Computed values

We ran rev-vdW-DF2 on atomic S on the Ir(111) surface (1.7 S atoms/nm², most stable site) and found that its largest displacement of a host atom is 0.09 Å and its strain energy of the host lattice is 0.19 eV.
When boron interstitial in the subsurface region of C54-TiSi₂(111) (Si-terminated) (axes a < b < c, 1.5 B atoms/nm², most stable site 2.15 to 4.3 Å deep) is calculated with rev-vdW-DF2 (remark: the clean surface is partly reconstructed), the largest displacement of a host atom is 0.37 Å and the strain energy of the host lattice is 1.21 eV.
We ran rev-vdW-DF2 on subsurface O_i in Pd(111) (1.7 O atoms/nm², most stable site 2.15 to 4.3 Å deep) and found that its largest displacement of a host atom is 0.50 Å and its strain energy of the host lattice is 1.16 eV.
When subsurface interstitial N under the Ni/Si-terminated NiSi(111) surface (axes b < a < c, the most weakly bound atom of an adsorbed layer of 5.2 N atoms/nm² (4 per cell), with the others left on the surface, most stable site 2.15 to 4.3 Å deep) is calculated with rev-vdW-DF2 (remark: the layer reconstructs the surface, and other reconstructions may be lower), the largest displacement of a host atom (in the cell, from all its N atoms together) is 1.59 Å and the strain energy of the host lattice (in the cell, from all its N atoms together) is 2.79 eV.
We ran rev-vdW-DF2 on atomic carbon on Rh(110) (1.6 C atoms/nm², most stable site) and found that its largest displacement of a host atom is 0.11 Å and its strain energy of the host lattice is 0.30 eV.
We ran rev-vdW-DF2 on the TS geometry for migration of atomic oxygen into Ta(110) (1.6 O atoms/nm², between its most stable site on the surface and that up to 2.15 Å deep) and found that its largest displacement of a host atom is 0.54 Å and its strain energy of the host lattice is 1.01 eV.
When the transition state for diffusion of N into the Si-terminated tetragonal MoSi2(112) surface (the most weakly bound atom of an adsorbed layer of 4.8 N atoms/nm² (4 per cell), with the others left on the surface, between its most stable site on the surface and that up to 2.15 Å deep) is calculated with rev-vdW-DF2, the largest displacement of a host atom (in the cell, from all its N atoms together) is 0.71 Å and the strain energy of the host lattice (in the cell, from all its N atoms together) is 2.25 eV.
When the transition state for diffusion of N into the Al-terminated θ-CuAl2(001) surface (the most weakly bound atom of an adsorbed layer of 5.5 N atoms/nm² (4 per cell), with the others left on the surface, between its most stable site on the surface and that up to 2.15 Å deep) is calculated with rev-vdW-DF2 (remark: the saddle leads to a state with a displaced host atom), the largest displacement of a host atom (in the cell, from all its N atoms together) is 1.74 Å and the strain energy of the host lattice (in the cell, from all its N atoms together) is 2.23 eV.
We ran rev-vdW-DF2 on subsurface H_i in Mo(110) (the most weakly bound atom of an adsorbed layer of 10.7 H atoms/nm² (6 per cell), with the others left on the surface, most stable site 2.15 to 4.3 Å deep) and found that its largest displacement of a host atom (in the cell, from all its H atoms together) is 0.12 Å and its strain energy of the host lattice (in the cell, from all its H atoms together) is 0.30 eV.
We ran rev-vdW-DF2 on the activated complex for fluorine diffusion into the (110) face of RhAl terminated by aluminum and rhodium (1.3 F atoms/nm², between its most stable site on the surface and that 2.15 to 4.3 Å deep) and found that its largest displacement of a host atom is 0.72 Å and its strain energy of the host lattice is 2.58 eV.
When the TS geometry for migration of atomic hydrogen into Nb(110) (1.6 H atoms/nm², between its most stable site on the surface and that up to 2.15 Å deep) is calculated with rev-vdW-DF2, the largest displacement of a host atom is 0.29 Å and the strain energy of the host lattice is 0.22 eV.
We ran rev-vdW-DF2 on the transition state for diffusion of S into the Al-terminated RuAl(100) surface (1.4 S atoms/nm², between its most stable site up to 2.15 Å deep and that 2.15 to 4.3 Å deep) (remark: the saddle leads to a state with a displaced host atom) and found that its largest displacement of a host atom is 1.50 Å and its strain energy of the host lattice is 4.78 eV.
When subsurface interstitial B under the Ru(0001) surface (1.7 B atoms/nm², most stable site up to 2.15 Å deep) is calculated with rev-vdW-DF2, the largest displacement of a host atom is 1.03 Å and the strain energy of the host lattice is 2.25 eV.
When subsurface O_i in Pt(111) (2.1 O atoms/nm², most stable site 2.15 to 4.3 Å deep) is calculated with rev-vdW-DF2, the largest displacement of a host atom is 0.35 Å and the strain energy of the host lattice is 1.70 eV.
We ran rev-vdW-DF2 on the transition state for diffusion of F into the Al(111) surface (2.0 F atoms/nm², between its most stable site up to 2.15 Å deep and that 2.15 to 4.3 Å deep) and found that its largest displacement of a host atom is 0.48 Å and its strain energy of the host lattice is 1.01 eV.
We ran rev-vdW-DF2 on N adsorbed on Al/Sc-terminated Al₃Sc(111) (1.1 N atoms/nm², most stable site) and found that its largest displacement of a host atom is 0.27 Å and its strain energy of the host lattice is 0.33 eV.